| Formula | Case | Functional | Remark | E_th (thermochemical, 0 K) [eV] |
|---|---|---|---|---|
| the gas-phase dissociative ionization e⁻ + WS3 → WS2 + S⁺ + 2 e⁻ | - | PBE0-D3(BJ)//ωB97X-D3(BJ) | not checked against measurements; a ground state's spin is unsure | 15.13 |
| gas-phase negative ion formation via e⁻ + InFBr2 → InBr2 + F⁻ | - | ωB97M-V//ωB97X-D3(BJ) | not checked against measurements | 1.14 |
| gas-phase dissociative ionization e⁻ + MoCpH(CO) → MoH(CO) + Cp⁺ + 2 e⁻ | - | ωB97M-V//ωB97X-D3(BJ) | not checked against measurements | 12.28 |
| the gas-phase dissociative ionization e⁻ + Co(CO)(NO)(PH3) → Co(CO)(PH3) + NO⁺ + 2 e⁻ | - | ωB97M-V//ωB97X-D3(BJ) | not checked against measurements; the double hybrid and the other functionals disagree; spin-contaminated | 11.01 |
| the gas-phase dissociative ionization e⁻ + BMe3(NH3) → BMe3 + NH3⁺ + 2 e⁻ | - | ωB97M-V//ωB97X-D3(BJ) | not checked against measurements | 10.63 |
| the gas-phase dissociative ionization e⁻ + SiMeBr → SiMe + Br⁺ + 2 e⁻ | - | r²SCAN-D4//ωB97X-D3(BJ) | not checked against measurements | 15.68 |
| SbHF⁻ + H dissociation channel of electron attachment to an isolated SbH2F molecule | - | B2GP-PLYP-D3(BJ)//ωB97X-D3(BJ) | not checked against measurements | 1.33 |
| the gas-phase dissociative ionization e⁻ + ZrCl(NH2)2 → Zr(NH2)2 + Cl⁺ + 2 e⁻ | - | B2GP-PLYP-D3(BJ)//ωB97X-D3(BJ) | not checked against measurements; a ground state's spin is unsure | 18.44 |
| reaction Ru(C4H6)(CO)3(g) + e⁻ → Ru(C4H6)(CO)2⁻(g) + CO(g) | ligand: butadiene | r²SCAN-D4//ωB97X-D3(BJ) | not checked against measurements | 0.45 |
| SH⁻ + Si(SH) fragmentation channel in DEA to gaseous Si(SH)2 | - | r²SCAN-D4//ωB97X-D3(BJ) | not checked against measurements | 1.27 |
| dissociative ionization of gaseous CuS by electron impact to form Cu⁺ + S + 2 e⁻ | - | PBE0-D3(BJ)//ωB97X-D3(BJ) | not checked against measurements | 10.87 |
| OH⁻ + BF(OH) fragmentation channel in DEA to gaseous BF(OH)2 | - | r²SCAN-D4//ωB97X-D3(BJ) | not checked against measurements | 4.47 |
| gas-phase ion-pair formation e⁻ + PHEt → PEt⁺ + H⁻ + e⁻ | - | B2GP-PLYP-D3(BJ)//ωB97X-D3(BJ) | not checked against measurements | 10.76 |
| the gas-phase dissociative electron attachment e⁻ + SiCl3(acac) → SiCl3⁻ + acac | acac: acetylacetonato | PBE0-D3(BJ)//ωB97X-D3(BJ) | not checked against measurements | 1.19 |
| the gas-phase ion-pair formation e⁻ + Hf(NH2) → Hf⁺ + NH2⁻ + e⁻ | - | B2GP-PLYP-D3(BJ)//ωB97X-D3(BJ) | not checked against measurements; an atom's spin-orbit lowering may be too small | 10.27 |
| e + AgCl(N2) → Cl + Ag(N2)+ + 2e (dissociative ionization, gas phase) | - | ωB97M-V//ωB97X-D3(BJ) | not checked against measurements | 10.47 |